Formula, System, Method, Remark, Result
reaction RhCp(CO)* → Rh(CO)* + (Cp)* on Al/Rh-terminated RhAl(110), -, RPBE//rev-vdW-DF2, this method puts whole depositions too far uphill, reaction energy with each species adsorbed separately 0.77 eV
the reaction CCC* → C2* + C* on Al/Ni-terminated NiAl(110), -, r2SCAN+rVV10//rev-vdW-DF2, not checked against measurements, reaction energy with each species adsorbed separately -0.51 eV
clean α-Al2O3(0001), "etch step *AlCl2 + HCl(g) → *AlCl2-Cl + H (on 1 O) (HCl splitting its H-Cl bond; once the site has reacted with 2 HCl), 1.37 nm² surface cell", ωB97M-V//r2SCAN+rVV10, not checked against measurements; other bonds change too, ΔE_rxn (separated reactants → product) -2.64 eV
amorphous SiO2 with 4.1 OH/nm², "reaction [C11H19O2]* + HfCp(NMe2)3 → NMe2* + [C11H19O2]Hf(C5H5)(NMe2)2* (HfCp(NMe2)3 = (cyclopentadienyl)tris(dimethylamido)hafnium) at a full inhibitor layer of 2,2,6,6-tetramethyl-3,5-heptanedione (enol) (bound by Hthd + OH* → C11H19O2* + H2O; 1.4 per nm²), less one molecule per cell,, 1.45 nm² supercell", rev-vdW-DF2//r2SCAN+rVV10, not checked against measurements; one patch of a glass that a learned potential made; other bonds change too; the slab has a lower form, "ΔE, separated reactants → adsorbed products -1.87 eV"
conversion of adsorbed Al(CH3)2Cl and adsorbed TiCl4 into adsorbed Al(CH3)2Cl2 and adsorbed TiCl3 on Al-terminated Al3Ti(110), -, r2SCAN+rVV10//rev-vdW-DF2, this method puts whole depositions too far uphill; an adsorbate has partly split; may include the slab's own magnetism, reaction energy with each species adsorbed separately 0.19 eV
amorphous HfO2 with 6.7 OH/nm², "reaction MoO2Br2 → MoO2Br* + Br*, 1.19 nm² supercell", optB88-vdW//r2SCAN+rVV10, not checked against measurements; one patch of a glass that a learned potential made; other bonds change too, "ΔE, separated reactants → adsorbed products -1.57 eV"
the reaction CH3C(O)2CHC(CH3)O* → acac* + O* on Ru(10-11), acac: acetylacetonate, r2SCAN+rVV10//rev-vdW-DF2, not checked against measurements, reaction energy with each species adsorbed separately -1.06 eV
Ir(CH2CHCH2)(CO)3* → Ir(CH2CHCH2)(CO)2* + CO* over the Si-terminated (011) facet of IrSi (b < a < c), -, rev-vdW-DF2, this method puts whole depositions too far uphill, reaction energy with each species adsorbed separately -0.65 eV
amorphous SiOCN with 11% H (modelled as Si40O40N18C10H14), "reaction Si-O + NH3 → Si-NH2 + H-O of one molecule with one Si-O bond, at one 1.65 Å bond picked for a low transition state and for a low product, with the attacked Si bonded to 2 O and 2 N, and the leaving O to 2 Si at an angle of 134° to the bond", r2SCAN+rVV10, this method missed its lab check on reaction energies; the glass is a bond-switching model, "energy of reaction from the separated gas molecule and glass, negative when energetically favored -0.96 eV"
cyclo[C(CHCH)CHCHCHCHCH]* + * → cyclo[C(CHC)CHCHCHCHCH]* + H* over Mo(111), -, optB88-vdW//rev-vdW-DF2, not checked against measurements, reaction energy with each species adsorbed separately -0.59 eV
Si(100)-(2×1):H with one H per dimer atom, "reaction Si-H* + MoO2Cl2 → Si-MoO2Cl* + HCl at a full inhibitor layer of butylphosphonic acid (bound by BuPO3H2 + H* → PC4H10O3* + H2; 5.1 per nm²), less one molecule per cell,, 1.18 nm² supercell", rev-vdW-DF2//r2SCAN+rVV10, not checked against measurements; the separated products may be too high, reaction energy from the separated reactants to the separated products 1.30 eV
the reaction MoCp2* + H* → Mo(Cp)* + CpH* on Si-terminated Mo3Si(110), -, optB88-vdW//rev-vdW-DF2, this method puts whole depositions too far uphill, reaction energy with each species adsorbed separately -1.52 eV
surface step CH3C(O)CHC(CH2)O* + O* → CH2C(O)CHC(CH2)O* + OH* on the (111) face of rhodium, -, rev-vdW-DF2, not checked against measurements, reaction energy with each species adsorbed separately -0.11 eV
elementary step SiHF* + * → SiF* + H* on tetragonal MoSi2(112) with Si termination, -, rev-vdW-DF2, not checked against measurements; the surface itself rearranges, reaction energy with each species adsorbed separately -0.11 eV
"GaN(10-10), with one NH2 on each top Ga and one H on each top N", "etch step *NH + HCl(g) → Cl (on 1 Ga) + *NH-H (HCl splitting its H-Cl bond), 0.99 nm² cell", rev-vdW-DF2//r2SCAN+rVV10, not checked against measurements, ΔE (separated reactants → product) 0.92 eV
the reaction Ti(CH3)Cl* → Ti(CH3)* + Cl* on Si-terminated C49-TiSi2(021) (axes a < c < b), -, optB88-vdW//rev-vdW-DF2, this method puts whole depositions too far uphill, reaction energy with each species adsorbed separately 0.30 eV
surface step CH3CH(CH3)N* + O* → CH3C(CH3)N* + OH* on the (111) face of copper, -, optB88-vdW//rev-vdW-DF2, not checked against measurements, reaction energy with each species adsorbed separately -0.56 eV
amorphous MoO3 with 4.1 OH per nm² (a model of molybdenum's native oxide), "reaction [C6H6N]* + Hf(NMe2)4 → NMe2* + [C6H6N]Hf(NMe2)3 (Hf(NMe2)4 = tetrakis(dimethylamido)hafnium) at a full inhibitor layer of aniline (bound by aniline + OH* → C6H6N* + H2O; 2.7 per nm²), 1.46 nm² cell", rev-vdW-DF2//r2SCAN+rVV10, not checked against measurements; one patch of a glass that a learned potential made, reaction energy from the separated reactants to the separated products 0.29 eV
CHCCCH2CHC* dissociation into CCHCH2CC* and CH* on Ir(111), -, RPBE//rev-vdW-DF2, not checked against measurements, reaction energy with each species adsorbed separately -0.14 eV
bare (100) face of TiC, "reaction H2 → H* + H*, 1.21 nm² supercell", optB88-vdW//r2SCAN+rVV10, not checked against measurements, "annealed-surface reaction energy, separated reactants to adsorbed products -0.74 eV"
elementary step SiF2I* + * → SiF2* + I* on tetragonal WSi2(112) with Si termination, -, r2SCAN+rVV10//rev-vdW-DF2, not checked against measurements, reaction energy with each species adsorbed separately -0.48 eV
conversion of adsorbed AlH3I and adsorbed TaI4 into adsorbed TaHI4 and adsorbed AlH2I on Al-terminated Al3Ta(110), -, r2SCAN+rVV10//rev-vdW-DF2, this method puts whole depositions too far uphill, reaction energy with each species adsorbed separately -0.06 eV
"hydroxylated (-111) surface of monoclinic ZrO2, with 4.5 bridging OH groups per nm²", "reaction O-H* + Ru(PhEt)(Et-chd) → O-Ru(PhEt)(Et-chd·H)* (Ru(PhEt)(Et-chd) = (1-ethyl-1,4-cyclohexadiene)(ethylbenzene)ruthenium), 1.33 nm² supercell", ωB97M-V//r2SCAN+rVV10, not checked against measurements, "ΔE, separated reactants → adsorbed products -0.40 eV"
reaction Al(CH3CH(CH2)CH3)(CH2CHCH2)* → Al(CH3CH(CH2)CH3)* + CH2CHCH2* on Al/Ir-terminated IrAl(110), -, optB88-vdW//rev-vdW-DF2, this method puts whole depositions too far uphill, reaction energy with each species adsorbed separately -0.47 eV
H-covered 4H-SiC(0001) with bilayer steps, "reaction H* + H* → H2(g) (recombinative desorption) at two neighbouring atoms of a step's edge (C-H and C-H), 2.62 nm² cell", HSE06-D3(BJ)//r2SCAN+rVV10, not checked against measurements, reaction energy ΔEr to the isolated products 4.44 eV
cyclo[CH(SiCl)CHCHCHCH]* -> (Cp)* + SiCl* on Si-terminated NbSi2(10-12), -, RPBE//rev-vdW-DF2, not checked against measurements, reaction energy with each species adsorbed separately -0.53 eV
CHCN* dissociation into CH* and CN* on Ni(111), -, RPBE//rev-vdW-DF2, not checked against measurements, reaction energy with each species adsorbed separately -0.22 eV
surface step WO(OH)* + H* → WO* + H2O* on the (110) face of tungsten, -, RPBE//rev-vdW-DF2, this method puts whole depositions too far uphill, reaction energy with each species adsorbed separately 1.95 eV
"otherwise clean Si(001)-2×1, with its top layer of Ge", "reaction BH* → B* + H* (decomposition of an adsorbed fragment; the group's H moves to a surface Ge atom that is three or more bonds from its site) bridging neighbouring atoms of two dimers in one row (Ge and Ge), 2.36 nm² cell", HSE06-D3(BJ)//r2SCAN+rVV10, not checked against measurements; the reference surface relaxed to a lower form; the surface rearranged as it relaxed, reaction energy to the product at the most stable site found 0.89 eV
a-Si3N4 with 4.3 NH2/nm² and 4.3 NH/nm², "reaction N-H* + Ru(tmm)(CO)3 → N-Ru(CO)3(tmm·H)* (Ru(tmm)(CO)3 = tricarbonyl(trimethylenemethane)ruthenium) at a full inhibitor layer of trichloro(propyl)silane (bound by Si(nPr)Cl3 + H* → SiC3H7Cl2* + HCl; 2.6 per nm²), less one molecule per cell,, 1.16 nm² supercell", optB88-vdW//r2SCAN+rVV10, not checked against measurements; its edge-sharing tetrahedra may be unusually reactive; one patch of a glass that a learned potential made; the slab has a lower form, "ΔE, separated reactants → adsorbed products 0.60 eV"
a-Si:H supercell of composition H12Si108 (hydrogen atomic fraction 10%), "reaction Si-H + H2O → Si-OH + H2 of one molecule with one Si-H bond, min. found across such bonds", PBE0-D3(BJ) on r2SCAN+rVV10 geometries, the same calculation in r2SCAN+rVV10 missed its lab check on reaction energies; a learned potential made the glass; some cells of the glass have a lower form, "ΔE_rxn (vs. free molecule + empty glass, by-product removed to the gas phase, negative = favourable) -0.62 eV"
decomposition of adsorbed Sc(CH3CH(CH2)CH3)Cl2 to adsorbed ScCl2 and CH3CH(CH2)CH3 species on the Al/Sc-terminated (111) surface of Al3Sc, -, RPBE//rev-vdW-DF2, this method puts whole depositions too far uphill, reaction energy with each species adsorbed separately 0.17 eV